Calculated properties

cubic InAg3Li4S4 [P-43m, #215] by LDA (remark: doubtful: the cell is unstable against strain in DFT) => elastic stiffness c11 80.47 GPa, elastic stiffness c12 47.28 GPa, elastic stiffness c44 -11.16 GPa
hexagonal Na2O [P63/mmc, #194] by PBE (remark: doubtful: the cell is unstable against strain in DFT) => elastic stiffness c11 58.83 GPa, elastic stiffness c12 94.24 GPa, elastic stiffness c13 19.61 GPa, elastic stiffness c33 35.15 GPa, elastic stiffness c44 29.71 GPa
trigonal Pb2ZnSeTe2 [P3m1, #156], 3 GPa by PBE => elastic stiffness c11 4.71 GPa, elastic stiffness c12 93.94 GPa, elastic stiffness c13 30.22 GPa, elastic stiffness c33 56.59 GPa, elastic stiffness c44 -36.96 GPa
hexagonal Ba3PBi [P-6m2, #187] by PET-OMat-S (machine-learned potential) => elastic stiffness c11 26.84 GPa, elastic stiffness c12 26.86 GPa, elastic stiffness c13 9.39 GPa, elastic stiffness c33 44.71 GPa, elastic stiffness c44 5.73 GPa
LiIn5Se8 [F-43m] by PET-OMAD-S (machine-learned potential) => elastic stiffness c11 57.84 GPa, elastic stiffness c12 43.72 GPa, elastic stiffness c44 -20.30 GPa
AgCu2Ga [F-43m] by PET-OMat-S (machine-learned potential) => elastic stiffness c11 105.4 GPa, elastic stiffness c12 107.1 GPa, elastic stiffness c44 54.11 GPa
rhombohedral Hg2PI [R3m, #160] by SevenNet-l3i5 (machine-learned potential) (remark: doubtful: it relaxed to a cell whose proportions differ from the given one's by over 8%) => elastic stiffness c11 50.92 GPa, elastic stiffness c12 24.62 GPa, elastic stiffness c13 2.02 GPa, elastic stiffness c33 3.75 GPa, elastic stiffness c44 -0.04 GPa
fcc La by PET-MAD-S 1.6 (machine-learned potential) => elastic stiffness c11 26.05 GPa, elastic stiffness c12 39.33 GPa, elastic stiffness c44 9.09 GPa [observed: C11 = 34.5 GPa (fcc, single crystal, 298 K, metastable fcc phase), C12 = 20.4 GPa (fcc, single crystal, 298 K, metastable fcc phase), C44 = 18 GPa (fcc, single crystal, 298 K, metastable fcc phase)]
rhombohedral PbMgS2 [R3m, #160] by rev-vdW-DF2 (remark: doubtful: the cell is unstable against strain in DFT) => elastic stiffness c11 47.51 GPa, elastic stiffness c12 38.68 GPa, elastic stiffness c13 29.46 GPa, elastic stiffness c33 72.29 GPa, elastic stiffness c44 -30.70 GPa
cubic MgAgZnSn [F-43m, #216] by PET-OMAD-S (machine-learned potential) => elastic stiffness c11 50.17 GPa, elastic stiffness c12 75.76 GPa, elastic stiffness c44 6.61 GPa
tetragonal CsHf2P2 [I4/mmm, #139] by PET-OMat-S (machine-learned potential) => elastic stiffness c11 53.36 GPa, elastic stiffness c12 57.19 GPa, elastic stiffness c13 6.10 GPa, elastic stiffness c33 43.37 GPa, elastic stiffness c44 2.51 GPa
tetragonal Li4BN2Cl [P4/mmm, #123] by PET-OMAD-S (machine-learned potential) => elastic stiffness c11 72.79 GPa, elastic stiffness c12 34.67 GPa, elastic stiffness c13 -0.10 GPa, elastic stiffness c33 0.36 GPa, elastic stiffness c44 0.03 GPa
tetragonal SrZn2PAs [P4mm, #99] by PET-OMAD-S (machine-learned potential) => elastic stiffness c11 106.8 GPa, elastic stiffness c12 13.32 GPa, elastic stiffness c13 34.73 GPa, elastic stiffness c33 75.42 GPa, elastic stiffness c44 -6.96 GPa
FeCoNi2 [Fm-3m] by EAM (force field) => elastic stiffness c11 132.5 GPa, elastic stiffness c12 140.2 GPa, elastic stiffness c44 109.3 GPa
NaLiTa2Se6 [R3] by PBE (remark: doubtful: the cell is unstable against strain in DFT) => elastic stiffness c11 66.66 GPa, elastic stiffness c12 36.19 GPa, elastic stiffness c13 25.78 GPa, elastic stiffness c33 60.61 GPa, elastic stiffness c44 -7.85 GPa
hexagonal NbCu2 [P6422, #181] by PET-MAD-S 1.6 (machine-learned potential) => elastic stiffness c11 255.7 GPa, elastic stiffness c12 146.4 GPa, elastic stiffness c13 93.06 GPa, elastic stiffness c33 245.6 GPa, elastic stiffness c44 -107.5 GPa
RuCu [P4/mmm] by SevenNet-0 (machine-learned potential) => elastic stiffness c11 258.9 GPa, elastic stiffness c12 300.6 GPa, elastic stiffness c13 151.9 GPa, elastic stiffness c33 236.6 GPa, elastic stiffness c44 41.81 GPa
tetragonal AsGaAl2N4 [P-42m, #111] by SevenNet-l3i5 (machine-learned potential) => elastic stiffness c11 199.1 GPa, elastic stiffness c12 123.1 GPa, elastic stiffness c13 121.8 GPa, elastic stiffness c33 193.2 GPa, elastic stiffness c44 -105.6 GPa
cubic OsCo [Pm-3m, #221] by PET-OMat-S (machine-learned potential) (remark: doubtful: the cell is unstable against strain in DFT) => elastic stiffness c11 250.0 GPa, elastic stiffness c12 311.4 GPa, elastic stiffness c44 210.9 GPa
bcc Co by PBEsol (remark: doubtful: the cell is unstable against strain in DFT) => elastic stiffness c11 205.5 GPa, elastic stiffness c12 256.4 GPa, elastic stiffness c44 157.2 GPa
cubic Cs2InAlCl6 [Fm-3m, #225], with the lattice vectors of Cs2InAlBr6 by PBEsol => elastic stiffness c11 17.21 GPa, elastic stiffness c12 4.30 GPa, elastic stiffness c44 -2.48 GPa
trigonal CdMg2As2 [P-3m1, #164] by PBE (remark: doubtful: the cell is unstable against strain in DFT) => elastic stiffness c11 84.81 GPa, elastic stiffness c12 51.86 GPa, elastic stiffness c13 30.52 GPa, elastic stiffness c33 82.31 GPa, elastic stiffness c44 0.69 GPa
cubic IrNiSi [F-43m, #216] by PBEsol (remark: doubtful: the cell is unstable against strain in DFT) => elastic stiffness c11 224.6 GPa, elastic stiffness c12 219.2 GPa, elastic stiffness c44 -33.25 GPa
tetragonal Bi2OTe2 [P4/nmm, #129] by PET-OMat-S+D3(BJ) (machine-learned potential) => elastic stiffness c11 83.40 GPa, elastic stiffness c12 50.97 GPa, elastic stiffness c13 46.22 GPa, elastic stiffness c33 58.72 GPa, elastic stiffness c44 -0.17 GPa
HfSnN2F2 [P-4m2] by PBEsol (remark: doubtful: the cell is unstable against strain in DFT) => elastic stiffness c11 318.8 GPa, elastic stiffness c12 174.5 GPa, elastic stiffness c13 75.37 GPa, elastic stiffness c33 264.4 GPa, elastic stiffness c44 -112.1 GPa
tetragonal TiO2 [P42/nmc, #137] by PBEsol (remark: doubtful: the cell is unstable against strain in DFT) => elastic stiffness c11 299.2 GPa, elastic stiffness c12 330.9 GPa, elastic stiffness c13 67.39 GPa, elastic stiffness c33 193.6 GPa, elastic stiffness c44 -152.0 GPa
AgMgAuSn [F-43m] by PET-MAD-S 1.6 (machine-learned potential) => elastic stiffness c11 55.27 GPa, elastic stiffness c12 76.93 GPa, elastic stiffness c44 8.33 GPa
tetragonal KNa2LiO2 [I4mm, #107] by r2SCAN (remark: doubtful: the cell is unstable against strain in DFT) => elastic stiffness c11 68.73 GPa, elastic stiffness c12 2.14 GPa, elastic stiffness c13 26.76 GPa, elastic stiffness c33 70.03 GPa, elastic stiffness c44 -6.33 GPa
rhombohedral GaGeInO4 [R3m, #160] by SevenNet-0 (machine-learned potential) (remark: doubtful: the cell is unstable against strain in DFT) => elastic stiffness c11 90.27 GPa, elastic stiffness c12 29.39 GPa, elastic stiffness c13 24.02 GPa, elastic stiffness c33 110.0 GPa, elastic stiffness c44 -13.66 GPa
hexagonal LiZnC12 [P6/mmm, #191] by PET-MAD-S 1.6 (machine-learned potential) => elastic stiffness c11 535.2 GPa, elastic stiffness c12 108.3 GPa, elastic stiffness c13 -11.08 GPa, elastic stiffness c33 29.66 GPa, elastic stiffness c44 -0.48 GPa
hexagonal FeCrGe [P63/mmc, #194] by PET-OMat-S (machine-learned potential) => elastic stiffness c11 150.5 GPa, elastic stiffness c12 221.1 GPa, elastic stiffness c13 39.65 GPa, elastic stiffness c33 265.1 GPa, elastic stiffness c44 9.70 GPa
B2 TiPt [Pm-3m] by PBEsol (remark: doubtful: the cell is unstable against strain in DFT) => elastic stiffness c11 165.4 GPa, elastic stiffness c12 222.2 GPa, elastic stiffness c44 57.50 GPa